Simulation summary

Compound	Theory	Remark	Result
amorphous Ge5Sb60Te35	r2SCAN+rVV10	a learned potential made the glass	mass density ρ_m 6.007 g/cm^3; elastic modulus 25.2 GPa; average coordination number 2.85; average bond length 2.880 Å; formation energy per atom (E_form) 0.0689 eV atom⁻¹
amorphous silicon aluminum boron oxide (Al/(Si+Al+B) = 0.23, B/(Si+Al+B) = 0.14)	r2SCAN with HSE06's shift	a learned potential made the glass	calculated Tauc band gap 7.12 eV; real part of the refractive index at 633 nm 1.506
amorphous Ga0.5Zn0.5O1.25	r2SCAN	a learned potential made the glass	total dielectric constant (electronic + ionic) 12.0
amorphous SiYMgAlOxNy (Si:Y:Mg:Al = 52:21:17:10, O:N = 80:20)	r2SCAN	a learned potential made the glass	total dielectric constant (electronic + ionic) 10.1
amorphous Ge30Sn7Te63	r2SCAN+rVV10	a learned potential made the glass	mass density ρ_m 5.546 g/cm^3; elastic modulus 24.7 GPa; average coordination number 2.79; average bond length 2.752 Å; formation energy per atom (E_form) 0.0200 eV atom⁻¹
amorphous As15Se51Te34	r2SCAN with HSE06's shift	a learned potential made the glass	real part of the refractive index at 1550 nm 3.435
amorphous Hf0.77Al0.15Zr0.08O1.925	r2SCAN with HSE06's shift	a learned potential made the glass	calculated Tauc band gap 5.46 eV; real part of the refractive index at 633 nm 2.062
amorphous HfLaOxNy (Hf:La = 65:35, O:N = 50:50)	r2SCAN with HSE06's shift	a learned potential made the glass	calculated Tauc band gap 3.18 eV; real part of the refractive index at 633 nm 2.422
amorphous Sn0.56Zn0.32Si0.12O1.68	r2SCAN	a learned potential made the glass	total dielectric constant (electronic + ionic) 13.6
amorphous aluminum zirconium lanthanum oxide (Zr/(Al+Zr+La) = 0.35, La/(Al+Zr+La) = 0.17)	r2SCAN+rVV10	a learned potential made the glass	mass density ρ_m 4.715 g/cm^3; elastic modulus 135 GPa; avg. CN of cations 5.68; average bond length 2.086 Å; formation energy per atom (E_form) -3.49 eV atom⁻¹
amorphous Sn0.37Zn0.37In0.26O1.5	r2SCAN with HSE06's shift	a learned potential made the glass	real part of the refractive index at 633 nm 2.085
amorphous Ag6Ge11Se23Te60	r2SCAN+rVV10	a learned potential made the glass	mass density ρ_m 5.592 g/cm^3; elastic modulus 20.7 GPa; average coordination number 2.67; average bond length 2.703 Å; formation energy per atom (E_form) 0.0439 eV atom⁻¹
amorphous Ge35S39Sb26	r2SCAN with HSE06's shift	a learned potential made the glass	real part of the refractive index at 1550 nm 3.932
amorphous Y0.7Ba0.3O1.35	r2SCAN	a learned potential made the glass	total dielectric constant (electronic + ionic) 17.0
amorphous Hf0.41Al0.34Ti0.25O1.83	r2SCAN+rVV10	a learned potential made the glass	mass density ρ_m 6.333 g/cm^3; elastic modulus 152 GPa; avg. CN of cations 5.71; average bond length 1.984 Å; formation energy per atom (E_form) -3.46 eV atom⁻¹
amorphous Ge39P12S22Se27	r2SCAN with HSE06's shift	a learned potential made the glass; this method failed a lab check: Tauc gap, between like materials	calculated Tauc band gap 1.05 eV
amorphous Si86Ba9Al5 oxynitride with 65% N	r2SCAN+rVV10	a learned potential made the glass	mass density ρ_m 3.212 g/cm^3; elastic modulus 157 GPa; avg. CN of cations 4.38; average bond length 1.921 Å; formation energy per atom (E_form) -1.71 eV atom⁻¹
amorphous B–C–N–H (46 at.% B, 15 at.% C, 10 at.% N and 29 at.% H, mass density 1.851 g cm⁻³)	r2SCAN	a learned potential made the glass	total dielectric constant (electronic + ionic) 6.89
amorphous SiCaOxNy (Si:Ca = 81:19, O:N = 84:16)	r2SCAN+rVV10	a learned potential made the glass	mass density ρ_m 2.532 g/cm^3; elastic modulus 82.1 GPa; avg. CN of cations 4.32; average bond length 1.841 Å; formation energy per atom (E_form) -2.70 eV atom⁻¹
amorphous Ge22Se26Te52	r2SCAN with HSE06's shift	a learned potential made the glass; this method failed a lab check: Tauc gap, between like materials	calculated Tauc band gap 0.848 eV
amorphous Si0.71Al0.29O1.855	r2SCAN	a learned potential made the glass	formation energy per atom (ΔE_f) -2.949 eV atom⁻¹
amorphous Al0.32Si0.3B0.22Ba0.16O1.57	r2SCAN with HSE06's shift	a learned potential made the glass	calculated Tauc band gap 6.53 eV; real part of the refractive index at 633 nm 1.564
amorphous Ag10Ga10Se80	r2SCAN+rVV10	a learned potential made the glass	mass density ρ_m 4.923 g/cm^3; elastic modulus 21.1 GPa; average coordination number 2.81; average bond length 2.487 Å; formation energy per atom (E_form) -0.0847 eV atom⁻¹
amorphous Nb0.5Zr0.5O2.25	r2SCAN	a learned potential made the glass	total dielectric constant (electronic + ionic) 22.4